{"formula": "BaAgSn", "sg": "P4/nmm", "case": "(100) surface, 4.9 Å film", "xc": "BEEF-vdW", "WF [eV]": 3.03}
{"formula": "S2Sb2Te", "sg": "R3m, rhombohedral", "case": "free-standing 2D crystal, 2L", "xc": "PBEsol+D3(BJ)", "remark": "doubtful: the gap is so narrow that the bands may be inverted", "conduction-band effective mass [m0]": 0.13}
{"formula": "C2Hf2Ti", "sg": "C2/m, monoclinic", "case": "(0 0 1) facet, 11.7-Å-thick slab", "xc": "r2SCAN+SOC", "WF [eV]": 2.79}
{"formula": "Cd3Te4Zn", "sg": "P-43m, cubic", "xc": "MACE-MPA-0 (machine-learned potential)", "ΔE_f [eV/atom]": -0.49}
{"formula": "C", "sg": "R-3m, rhombohedral", "case": "Si_C (site 1 of 2), 1/64 substitution", "xc": "DFT-r2SCAN", "remark": "doubtful: it includes the strain energy of another functional's geometry", "substitutional energy [eV]": 4.07}
{"formula": "bct Sn", "sg": "I4/mmm, tetragonal", "case": "(0 0 1) facet, 11.8-Å-thick slab", "xc": "DFT-r2SCAN", "remark": "doubtful", "DOS within ~0.2 eV of E_F [states/eV per atom]": 0.589}
{"formula": "Ir2RhSc4", "sg": "R-3m, rhombohedral", "case": "(0001) facet, 7.3-Å-thick slab", "xc": "r2SCAN+D3(BJ)-ATM+SOC", "surface energy [J m-2]": 1.37}
{"formula": "V2Ir3Zn", "sg": "P4/mmm", "xc": "DFT-r2SCAN", "lattice parameter along the a axis [Å]": 2.794, "cell parameter along the c axis [Å]": 10.50}
{"formula": "β-NaFeO2-type CdGeN2", "xc": "DFT-HSE06", "mean atomic volume [Å³/atom]": 13.1}
{"formula": "As2CaNi2Y", "sg": "P-3m1, trigonal", "xc": "HSE03", "DOS within ~0.4 eV of E_F [states/eV per atom]": 0.306}
{"formula": "InPt4", "case": "(100)-oriented film, ~9 Å thick ({310} of the parent cubic lattice), outermost Pt replaced by Pd", "xc": "DFT-PBEsol", "average nearest-neighbor distance [Å]": 2.694, "vertical distance between the top and bottom atoms [Å]": 8.290, "nearest-neighbor distance between a substituted site and the rest of the film [Å]": 2.641}
{"formula": "Mo2SSeTe2", "sg": "Cm, monoclinic", "xc": "PET-MAD-S 1.6+D3(BJ) (machine-learned potential)", "modulus of rigidity (Hill average) [GPa]": 24.52, "VRH Young's modulus [GPa]": 59.38, "Poisson's ratio (Hill)": 0.211}
{"formula": "Ni2Sb2Y", "sg": "P4/nmm, tetragonal", "case": "(1 0 0) facet, 6.5-Å-thick slab", "xc": "DFT-r2SCAN", "average nearest-neighbor distance [Å]": 2.585, "film thickness measured between the outermost atomic centers [Å]": 5.219, "shortest interatomic distance [Å]": 2.404}
{"formula": "fergusonite LuO4Ta", "sg": "C2/c, monoclinic", "case": "In_Lu, 1/4 substitution", "xc": "AM05", "remark": "doubtful: it includes the strain energy of another functional's geometry", "substitutional energy [eV]": 5.74}
{"formula": "L21 AlFe2Ti", "case": "(1 1 0) facet, 4.1-Å-thick slab", "xc": "DFT-PBEsol", "remark": "doubtful", "net magnetization [Bohr magnetons per atom]": 0.53}
{"formula": "Ru2Ag3AuO10", "sg": "Pmm2", "xc": "vdW-DF-cx", "DOS within ~0.4 eV of E_F [states/eV per atom]": 0.316, "spin polarization near the Fermi level [%]": -6.39, "highest spin moment of any atom [μ_B]": 0.157}
{"formula": "LaRhSn3", "sg": "I4mm", "case": "neutral B interstitial, 25-atom cell", "xc": "DFT-HSE06", "DOS within ~0.4 eV of E_F [states/eV per atom]": 0.316}
{"formula": "LaNi4Ti7", "sg": "Cm, monoclinic", "case": "near configuration", "xc": "optPBE-vdW", "remark": "doubtful: it includes the strain energy of another functional's geometry", "pair interaction energy (negative = attractive) [eV]": -0.659}
{"formula": "eta-N3Ta2", "sg": "Pnma, orthorhombic", "xc": "DFT-PBEsol", "theoretical energy band gap [eV]": 0.00}
{"formula": "AuNiPd2", "sg": "R-3m, rhombohedral", "xc": "DFT-PBEsol", "DOS within ~0.2 eV of E_F [states/eV per atom]": 1.232, "average band velocity magnitude at E_F [10⁵ m/s]": 2.790, "spin polarization near the Fermi level [%]": -68.73, "highest spin moment of any atom [μ_B]": 0.881}
{"formula": "LuO2", "sg": "C2/m", "case": "P substituting for O (next to 1 O), 1 in 16", "xc": "DFT-HSE06", "theoretical widest gap in the density of states around E_F [eV]": 2.036, "theoretical energy separation between the highest filled and lowest empty states [eV]": 1.393, "total magnetic moment per cell [μ_B]": 1, "highest spin moment of any atom [μ_B]": 0.155}
{"formula": "CuGe3V12", "sg": "Pmmm, orthorhombic", "case": "Va_V^0 (site 1 of 5), 32-atom host supercell, chemical potentials taken from the elemental phases", "xc": "DFT-PBEsol", "ΔE_f [eV]": 2.08}
{"formula": "AsBa2", "sg": "Pnma, orthorhombic", "case": "Sn_As, 1/8 substitution", "xc": "DFT-HSE06", "DOS within ~0.4 eV of E_F [states/eV per atom]": 0.615}
{"formula": "CaSb", "sg": "R3m, rhombohedral", "case": "(11-20) facet, 9.7-Å-thick slab", "xc": "HISS", "theoretical energy band gap [eV]": 0.55}